Calculated properties

r2SCAN run on amorphous InGaZnO4, hydroxyl's H at interstitial H (charge +1) (remark: such values missed their lab check, which had only other elements; a learned potential made the glass; some sites aren't minima in HSE06; some sites include a lasting rearrangement of the glass) finished: average absolute value of C_Q(²H) across the 6 O–H sites whose O has 2 In and 1 Ga bonded neighbors = 0.253 MHz, average absolute value of C_Q(²H) across the 4 O–H sites whose O has 2 In and 1 Zn bonded neighbors = 0.212 MHz, size of the quadrupole coupling C_Q of ²H (mean over the 3 sites where its O is bonded to 3 In) = 0.263 MHz, average absolute value of C_Q(²H) across the 8 O–H sites whose O has 1 In and 1 Ga bonded neighbors = 0.192 MHz, size of the quadrupole coupling C_Q of ²H (mean over the 8 sites where its O is bonded to 1 In, 1 Ga and 1 Zn) = 0.249 MHz, average absolute value of C_Q(²H) across the 4 O–H sites whose O has 1 In and 1 Zn bonded neighbors = 0.258 MHz